DFT results

When Fe$_4$Ir$_2$InSi [P$\bar{4}$m2, #115] is calculated with r2SCAN, the number of electrons in occupied 3d states per Fe atom is 6.7, the iron 3d band centre (filled states only, Fermi level at zero) is -2.83 eV, the number of electrons in occupied 5d states per Ir atom is 8.2, the iridium 5d band centre (filled states only, Fermi level at zero) is -3.54 eV, the number of electrons in occupied 5s states per In atom is 1.2 and the indium 5s band centre (filled states only, Fermi level at zero) is -7.32 eV.
When Ti$_2$MoSi$_6$ [C222, #21] is calculated with r2SCAN, the interband part of Im ε(ω) at a photon energy of 0.5 eV is 37, the interband part of Im ε(ω) at a photon energy of 0.75 eV is 27, the interband part of Im ε(ω) at a photon energy of 1 eV is 23, the interband part of Im ε(ω) at a photon energy of 1.25 eV is 19, the interband part of Im ε(ω) at a photon energy of 1.5 eV is 17 and the interband part of Im ε(ω) at a photon energy of 2 eV is 15.
When Li$_3$Pb [Fm$\bar{3}$m, #225] is calculated with r2SCAN, the density of electronic states at ε$_F$ is 0.31 per eV per atom.
When InSnAsSe [P3m1, #156] is calculated with HSE06, the calculated band gap is 0.53 eV.